With r2SCAN+U, we obtain for Na2CeVF8 in P2/m an occupation n_2p per F atom of 5.6 and a band center ε_2p − E_VBM of occupied F states of -5.34 eV.

Calculations on monoclinic Ni3Rh2Pt4 in C2/m, #12 with r2SCAN yield an occupation n_3d per Ni atom of 8.7, a DOS-weighted average of E − EF over occupied Ni 3d states of -2.11 eV, an occupation n_4d per Rh atom of 8.2, a DOS-weighted average of E − EF over occupied Rh 4d states of -3.00 eV, an occupation n_5d per Pt atom of 8.9 and a DOS-weighted average of E − EF over occupied Pt 5d states of -3.72 eV.

With r2SCAN, we obtain for trigonal Ti3Au4Al2 in P-3m1, #164 an occupation n_3d per Ti atom of 2.9, a DOS-weighted average of E − EF over occupied Ti 3d states of -2.01 eV, an occupation n_5d per Au atom of 9.6, a DOS-weighted average of E − EF over occupied Au 5d states of -5.62 eV, an occupation n_3p per Al atom of 2.8 and a DOS-weighted average of E − EF over occupied Al 3p states of -3.76 eV.

Calculations on orthorhombic Ca2Au3Ga2 in Cmcm, #63 with r2SCAN yield an occupation n_5d per Au atom of 9.7, a DOS-weighted average of E − EF over occupied Au 5d states of -5.06 eV, an occupation n_4s per Ga atom of 1.4, a DOS-weighted average of E − EF over occupied Ga 4s states of -6.41 eV, an occupation n_4p per Ga atom of 2.5 and a DOS-weighted average of E − EF over occupied Ga 4p states of -3.31 eV.

With r2SCAN+rVV10, we obtain for tetragonal Ba5Bi2O2 in P4/mmm, #123 an occupation n_2p per O atom of 5.3 and a band center ε_2p − E_VBM of occupied O states of -2.59 eV.

Calculations on orthorhombic Rh2SnSb in Pmc21, #26 with r2SCAN yield an occupation n_4d per Rh atom of 8.5, a DOS-weighted average of E − EF over occupied Rh 4d states of -2.62 eV, an occupation n_5s per Sn atom of 1.4, a DOS-weighted average of E − EF over occupied Sn 5s states of -7.74 eV, an occupation n_5p per Sn atom of 2.5 and a DOS-weighted average of E − EF over occupied Sn 5p states of -3.48 eV.

Calculations on orthorhombic KHg(CN)2I in Cmcm, #63 with r2SCAN+rVV10 yield an occupation n_2p per N atom of 3.5, a band center ε_2p − E_VBM of occupied N states of -3.75 eV, an occupation n_5p per I atom of 5.7 and a band center ε_5p − E_VBM of occupied I states of -1.06 eV.

With r2SCAN, we obtain for Na2PuSe2S in C2/m an occupation n_6d per Pu atom of 2.4, an occupation n_5f per Pu atom of 5.1, a band center ε_5f − E_VBM of occupied Pu states of -1.34 eV, an occupation n_4p per Se atom of 4.7, a band center ε_4p − E_VBM of occupied Se states of -1.62 eV and an occupation n_3p per S atom of 4.7.

With r2SCAN+rVV10, we obtain for triclinic C10H11CdNO8 in P-1, #2 an occupation n_2p per N atom of 3.7, a band center ε_2p − E_VBM of occupied N states of -5.29 eV, an occupation n_1s per H atom of 0.5, a band center ε_1s − E_VBM of occupied H states of -6.53 eV, an occupation n_4d per Cd atom of 10 and a band center ε_4d − E_VBM of occupied Cd states of -6.65 eV.

With r2SCAN+rVV10, we obtain for Sr2ZnHfSe5 in Cmc21 an occupation n_3d per Zn atom of 10, a band center ε_3d − E_VBM of occupied Zn states of -6.46 eV, an occupation n_5d per Hf atom of 2.6, an occupation n_4p per Se atom of 5.0 and a band center ε_4p − E_VBM of occupied Se states of -2.20 eV.

With r2SCAN+rVV10, we obtain for Sr2RhSb2 in C2/m an occupation n_4d per Rh atom of 8.6, a DOS-weighted average of E − EF over occupied Rh 4d states of -2.26 eV, an occupation n_5s per Sb atom of 1.7, a DOS-weighted average of E − EF over occupied Sb 5s states of -9.29 eV, an occupation n_5p per Sb atom of 4.1 and a DOS-weighted average of E − EF over occupied Sb 5p states of -2.50 eV.

With r2SCAN+rVV10, we obtain for tetragonal RbMnAs in P4/nmm, #129 an occupation n_4p per As atom of 4.6 and a band center ε_4p − E_VBM of occupied As states of -2.20 eV.